compound & symmetry & system & functional & remark & result \\
\hline
electron-induced fragmentation of a free Ir(NH2) molecule into a singly charged iridium cation, neutral NH2 and 2 outgoing electrons & - & - & ωB97M-V//ωB97X-D3(BJ) & not checked against measurements; a ground state's spin is unsure & thermochemical threshold energy at 0 K 11.97 eV \\
osmium & #194 & O_{i} defect, most favorable position, O 4-fold coordinated by Os, with respect to O in gaseous O2 & DFT (r2SCAN) & this method missed its lab check on heats of solution & solution energy (without zero-point energy) 2.54 eV; solution energy (with zero-point energy) 2.62 eV \\
Ta(CH3)3Cl* → Ta(CH3)2Cl* + CH3* on Al-terminated Al3Ta(110) & - & - & RPBE//rev-vdW-DF2 & - & activation barrier from the adsorbed reactant 0.52 eV \\
tetragonal (P42/nmc) Hf0.5Zr0.5O2 with Ge on 6.25% of the cation sites & - & clamped to the polar phase's (001) plane at -3% biaxial strain, in its own lowest orientation, one quasi-random Hf15Zr15Ge2O64 cell & r2SCAN+rVV10 & the tetragonal cell is distorted, and is tetragonal only on average & volume per cation site 32.85 Å³; mean in-plane stress (positive if tensile) -8.2 GPa \\
zinc blende gallium arsenide & #216 & N_{i} defect & hybrid DFT (HSE06) & a lower state may be missing; a charge may not be stable; this method missed its lab check & highest stable charge 1 e \\
alpha-quartz SiO2 & P3221 & Au on Si's site, charge -3, atom: Si with 4 O at 1.60 to 1.66 Å and 1 Au at 2.55 Å, 2.6 Å from the defect & r2SCAN ΔSCF & such values missed their lab check; the frozen core may make Si's shifts 10 to 20% too large & core-level Si 2p binding-energy shift (relative to the perfect crystal) -3.46 eV; initial-state part of the Si 2p shift (relative to the perfect crystal) -3.10 eV; final-state (screening) part of the Si 2p shift (relative to the perfect crystal) -0.36 eV \\
gas-phase ion-pair formation e⁻ + InMe(OtBu) → InMe⁺ + OtBu⁻ + e⁻ & - & - & PBE0-D3(BJ)//ωB97X-D3(BJ) & not checked against measurements & thermochemical threshold energy at 0 K 7.52 eV \\
non-crystalline In–Ga–Zn oxide with [In]:[Ga]:[Zn] = 1:3:2 & - & O atom (bonded to 3 Ga; 2.82 Å from the defect) at an O vacancy holding one H (charge +1; as H on metal; the missing O was bonded to 2 Ga and 1 Zn; nearest metals Ga at 1.7 Å, Zn at 1.9 Å, Ga at 2.1 Å, Ga at 2.9 Å and In at 3.5 Å) & HSE06 on r2SCAN geometries & such values missed their lab check; a learned potential made the glass & quadrupole coupling C_Q of ¹⁷O 5.79 MHz \\
Zr-site Ti in free-standing 1T-ZrS2 single layer & - & - & r2SCAN+rVV10 + SOC & such values missed their lab check & transition level above valence band (+2/0) -0.33 eV; transition level below conduction band (+2/0) 1.82 eV; transition level relative to the vacuum level (+2/0) -7.09 eV; transition level above valence band (0/-1) 1.50 eV; transition level below conduction band (0/-1) -0.01 eV; transition level relative to the vacuum level (0/-1) -5.25 eV \\
regular zinc-oxygen bond near the interface of amorphous Al2O3 on amorphous InGaZn4O7 & - & 0.2 Å into the amorphous Al2O3 from interface 1, total charge 0, reaction: among the atoms of Zn-O + HF, a step that breaks Zn-O, O-H, O-Al, Al-O, Al-O, Al-O, Al-O and F-H and forms Ga-O, O-Al, O-Al, O-Al, Al-O, Al-F, Al-O, Al-O, Al-O, Al-F, Al-O and O-H & DFT (r2SCAN) & one path at one site in one model; a more direct path may be much lower; an end point may not be fully relaxed; more than one step, with one saddle converged; the products have a lower arrangement; not checked against measurements & reverse barrier 0.74 eV \\
an O vacancy near the interface of SiO2 on the polar faces of 4H-SiC & - & 5.2 Å into the amorphous SiO2 from interface 1, the Si face, (0001), of 4H-SiC against SiO2, total charge 0, reaction: Si-Si + H2O → Si-OH + H-Si & HISS & one path at one site in one model; not checked against measurements & energy of the initial state relative to the neutral site alone and H2O in the gas 0.02 eV; energy of the transition state relative to the neutral site alone and H2O in the gas 1.28 eV; energy of the final state relative to the neutral site alone and H2O in the gas -2.26 eV \\
P42/mnm SnO2 with [F_O] = 1.7×10²¹ cm⁻³ (3.12% of O sites) & - & without spin-orbit coupling, periodic arrangement of neutral dopant atoms, undoped bulk r2SCAN cell dimensions & DFT (r2SCAN) & not checked against measurements & Fermi level above the conduction band edge (undoped host with as many electrons in jellium) 1.587 eV \\
amorphous oxide of In and Ga in the atomic ratio 1:2 & - & H atom (neighbours Ga at 1.94 Å (which has 4 O), Ga at 2.15 Å (4 O); nearest O at 2.29 and 2.37 Å; H at 0.910 Å) at an O vacancy holding two H (charge +1; as H2; the missing O was bonded to 4 Ga; nearest metals Ga at 1.9 Å, Ga at 2.2 Å, Ga at 2.3 Å, Ga at 2.3 Å and Ga at 3.3 Å) & LAK on r2SCAN geometries & a learned potential made the glass; this form is never the stable one in HSE06 & net s spin on the atom (in its PAW sphere) 0.079 electrons \\
a 4-layer stack of MoSe2 in AbA CaC AbA BcB stacking & - & sites lettered from the bottom, anions in capitals & HSE06-D3(BJ) on r2SCAN+rVV10 geometries & not checked against measurements & electrostatic potential step (vacuum above minus below) -48.0 mV; out-of-plane 2D polarization (positive upward) -0.425 pC/m \\
dielectric stack of HfO2 on nitrided SiO2 on the (001) surface of silicon & - & Si atom (bonded to 4 O at 1.61 to 1.65 Å; 2.0 Å into the amorphous SiO2 from the Si/SiO2 interface at the channel's upper face) in a stack & r2SCAN ΔSCF on HSE06 geometries & atoms' shifts narrowly missed their lab check; one small model of the interface; the frozen core made Si's shifts 12% too large in test molecules; includes this model's interface dipole & core-level Si 2p binding-energy shift (relative to the mean line inside the Si) 4.11 eV \\
initially bare bixbyite In2O3(111) surface at an adsorbed HF coverage of 3.4 nm⁻² & - & removal of one surface atom as InF3(g), in-plane supercell area: 1.78 nm2 & r2SCAN+rVV10 & not checked against measurements; a rebuilt layer, which a real surface needn't reach; an upper bound & removal energy (at the easiest site found, with any ligands taken from the surface) 5.82 eV \\
5-layer stack of BN in Ab Bc Ab Ba Ac stacking & - & site letters run upward through the stack, cations lowercase and anions uppercase & r2SCAN+rVV10 & not checked against measurements & conduction band minimum relative to the vacuum above (at M) -1.074 eV; share of the conduction band minimum on layer 1 from the bottom 4 %; share of the conduction band minimum on layer 2 from the bottom 30 %; share of the conduction band minimum on layer 3 from the bottom 34 %; share of the conduction band minimum on layer 4 from the bottom 24 %; share of the conduction band minimum on layer 5 from the bottom 8 % \\
LuGe2 & Cmcm & (011) top surface, current along [100], single crystal with fully diffuse surfaces & r2SCAN + a Boltzmann size-effect model & not checked against measurements; its bulk resistivity comes from a calculation that missed its lab check & square-wire resistivity at 295 K (5 nm wide) 48.2 μΩ cm; square-wire resistivity at 295 K (10 nm wide) 34.4 μΩ cm; square-wire resistivity at 295 K (20 nm wide) 27.8 μΩ cm \\
gas-phase dissociative electron attachment e⁻ + Ta(O)Me → TaO + CH3⁻ & - & - & B2GP-PLYP-D3(BJ)//ωB97X-D3(BJ) & not checked against measurements & thermochemical threshold energy at 0 K 2.59 eV \\
reaction Pt(OH)(g) → Pt(g) + OH(g) & - & - & r2SCAN-D4//ωB97X-D3(BJ) & not checked against measurements; a ground state's spin is unsure & bond dissociation energy at 0 K 3.31 eV \\
diamond cubic silicon & - & Cr_{Si} defect, total magnetic moment 2 μB for q = 0 and 3 μB for q = -1 & hybrid DFT (HSE06) & may be a broken-symmetry spin state; from an extrapolated curve; such barriers missed their lab check, and real ones can be far lower & classical capture barrier from the configuration-coordinate curves (electron capture at charge 0) 0.03 eV \\
SiH3CH3/C54-TiSi2(111) (Si-terminated) & - & - & detailed balance with unit sticking on rev-vdW-DF2 & this method missed its lab check on binding energies & log10 of the desorption rate constant in s⁻¹ (200 °C) 11.5; log10 of the desorption rate constant in s⁻¹ (300 °C) 12.2; log10 of the desorption rate constant in s⁻¹ (400 °C) 12.6 \\
O out-diffusion at the Ni/Si-terminated NiSi(111) surface & - & axes b < a < c, the most weakly bound atom of an adsorbed layer of 5.2 O atoms/nm² (4 per cell), with the others left on the surface, from its most stable site up to 2.15 Å deep to that on the surface & RPBE on rescaled rev-vdW-DF2 geometries & not checked against measurements; the layer reconstructs the surface, and other reconstructions may be lower; the saddle leads to a state with a displaced host atom & overall barrier (without zero-point energy) 0.49 eV \\
the aqueous cleavage of the Si-H bond of Si(GeH3)2(SiH3)-H (a cluster model of SiGe) by F⁻ & - & 3 further explicit waters, etchant at 1 mol/L, associative path & LC-ωPBE-D3(BJ)/SMD//B3LYP-D4 & this method missed its lab check & Gibbs energy barrier at 25 °C (largest rise from the reactants or any minimum reached first) 135.5 kJ/mol; log10 of the Eyring rate per bond in s⁻¹ (25 °C, 1 mol/L of etchant) -11.0 \\
added nitrogen atom in amorphous TaN & - & no ZPVE, mean of per-cell values & RPBE on rescaled r2SCAN geometries & not checked against measurements; the glass itself settled at a site, which makes this unsure; a most stable site has a host atom moved to another place, and a lower one may have been missed; exchange with the host's own atoms wasn't searched, and may be easier; for H in metallic glasses such barriers are mostly above the measured ones; a learned potential made the glass & activation energy of diffusion 2.86 eV \\
ZrO2, tetragonal, S.G. P42/nmc, 12.5% of cation sites occupied by Sn & - & unstressed, disorder represented by a single Zr28Sn4O64 quasirandom cell & HSE06 on r2SCAN+rVV10 geometries & not checked against measurements & highest filled level relative to the polar Pca21 phase's (aligned at the anions) -0.14 eV; lowest empty level relative to the polar Pca21 phase's (aligned at the anions) 0.04 eV \\
reaction C2H6* → 2 CH3* on Al-terminated γ-TiAl(110) & - & - & harmonic transition-state theory on RPBE//rev-vdW-DF2 & - & log10 of the forward rate constant in s⁻¹ (200 °C) -19.4; log10 of the forward rate constant in s⁻¹ (300 °C) -13.9; log10 of the forward rate constant in s⁻¹ (400 °C) -10.0; log10 of the backward rate constant in s⁻¹ (300 °C, per site at unit coverages) -9.1; log10 of the reaction probability per collision from the gas (300 °C) -28.5 \\
5-layer stack of WSe2 in AbA BcB CbC BaB AbA stacking & - & site letters run upward through the stack, cations lowercase and anions uppercase & DFT (LDA) & not checked against measurements & valence band maximum relative to the vacuum above -5.105 eV; conduction band minimum relative to the vacuum above -4.161 eV \\
non-crystalline In–Ga–Zn oxide with [In]:[Ga]:[Zn] = 1:1:4 & - & In atom (neighbours O at 2.03, 2.06, 2.10 and 2.13 Å; nearest metal Zn at 3.08 Å; 2.5 Å from the defect) at an O vacancy (charge +1; the missing O was bonded to 1 In, 1 Ga and 2 Zn; nearest metals Ga at 1.8 Å, Zn at 2.0 Å, In at 2.5 Å, Zn at 2.6 Å and Ga at 3.2 Å) & DFT (r2SCAN) & not checked against measurements; a learned potential made the glass; this method's Ga and In couplings were 30 to 70% too small in two measured radicals; the isotropic part lacks core polarization; this form is never the stable one in HSE06 & isotropic ¹¹⁵In hyperfine coupling 71.3 MHz; principal ¹¹⁵In hyperfine value (smallest in size) 67.2 MHz; principal ¹¹⁵In hyperfine value (middle in size) 67.7 MHz; principal ¹¹⁵In hyperfine value (largest in size) 78.9 MHz \\
gas-phase dissociation TeHEt⁻ (in loosely held pieces) → TeEt + H⁻ & - & - & ωB97M-V//ωB97X-D3(BJ) & not checked against measurements & dissociation energy at 0 K 1.93 eV \\
amorphous HfO2 with 6.7 OH/nm² & - & reaction O-[C3H9Si]* + Hf(MeCp)2Me(OMe) → O-Hf(MeCp)2(OMe)* + [C3H9Si]Me (Hf(MeCp)2Me(OMe) = methoxo(methyl)bis(methylcyclopentadienyl)hafnium) at a full inhibitor layer of (dimethylamino)trimethylsilane (bound by SiMe3(NMe2) + H* → SiC3H9* + C2H7N; 2.5 per nm²), less one molecule per cell,, 1.19 nm² slab cell, gas phase at 10 Pa & transition-state theory on r2SCAN+rVV10 & not checked against measurements; an unconfirmed saddle; one patch of a glass that a learned potential made; with estimated vibrations & log10 of the net rate per site in s⁻¹, ignoring competing reactions (150 °C) -28.8; log10 of the net rate per site in s⁻¹, ignoring competing reactions (250 °C) -24.3; log10 of the net rate per site in s⁻¹, ignoring competing reactions (350 °C) -21.3 \\
wurtzite GaN alloyed with Sr and Sn at 25% and 25% of the cation sites, respectively & - & unstressed, disorder represented by a single Ga24Sr12Sn12N48 quasirandom cell & hybrid DFT (HSE06) & this method missed its lab check & theoretical band gap (counting any defect levels) 0.7 eV \\